Calculated properties

Task: estimate the r²SCAN+D3(BJ)-ATM result for TiPtSe$_{4}$ in P$\bar{3}$m1, trigonal.
Answer: heat of formation -0.87 eV atom⁻¹

Task: estimate the r²SCAN result for Ta$_{2}$AlC MAX phase in P6$_{3}$/mmc, hexagonal (+1.2% equibiaxial strain in (10$\bar{1}$0)).
Answer: lowest optical phonon frequency at Γ (imaginary shown as negative) 62.83 1/cm

Q: What does PBEsol give for Hf$_{2}$Nb$_{3}$Pt in R$\bar{3}$m, rhombohedral?
A: The mean atomic volume is 18.6 A^3/atom.

Task: estimate the BEEF-vdW result for ordered Cd$_{0.75}$Zn$_{0.25}$S$_{0.75}$Te$_{0.25}$ in P3m1, trigonal ((0001)-plane biaxial strain: +3%, cell clamped out of plane).
Answer: computed band gap E$_{g}$ 0.00 eV